Calculations on interstitial Cu in Ti3GaC2 (P63/mmc) with r²SCAN yield an E_bind (single Cu interstitial) of -0.55 eV, a volume occupied by a single inserted Cu atom of 8.3 Å3 and a change in total magnetic moment of the cell on adding one Cu atom of 0.00 μB.
Calculations on interstitial Cu in Ti2GeSi3 (C2221) with r²SCAN yield an E_bind (single Cu interstitial) of -1.57 eV, a volume occupied by a single inserted Cu atom of 18.5 Å3 and a change in total magnetic moment of the cell on adding one Cu atom of 0.00 μB.
Calculations on interstitial Cu in Rh2WO6 (P42/mnm) with r²SCAN yield an E_bind (single Cu interstitial) of -2.33 eV, a volume occupied by a single inserted Cu atom of 10.0 Å3 and a change in total magnetic moment of the cell on adding one Cu atom of 0.00 μB.
With r²SCAN, we obtain for interstitial Cu in Ca3Ga2Sn2 (Immm) an E_bind (single Cu interstitial) of -0.54 eV, a volume occupied by a single inserted Cu atom of 7.7 Å3 and a change in total magnetic moment of the cell on adding one Cu atom of 0.00 μB.
Calculations on a Cu interstitial in rhombohedral NaMg₄P₃ (R3̄m) with r²SCAN (remark: may include the filling of a band) yield an E_bind (single Cu interstitial) of -1.31 eV.
With r²SCAN, we obtain for a Cu interstitial in Ti3P-type Ta₃Si an E_bind (single Cu interstitial) of -3.25 eV, a volume occupied by a single inserted Cu atom of 14.6 Å3 and a change in total magnetic moment of the cell on adding one Cu atom of 0.00 μB.
With r²SCAN, we obtain for the Cu self-interstitial in orthorhombic Cu₇Ag (Pmmm) an E_bind (single Cu interstitial) of -2.13 eV, a volume occupied by a single inserted Cu atom of 21.3 Å3 and a change in total magnetic moment of the cell on adding one Cu atom of 0.00 μB.
Calculations on a Cu interstitial in trigonal Cd₅Te₄Se (P3m1) with r²SCAN+rVV10 (remark: may include the filling of a band) yield an E_bind (single Cu interstitial) of -1.71 eV.